DFT results

When TlSnGaF$_6$ in P3 is calculated with r2SCAN+rVV10, the volume is 15.2 A^3/atom.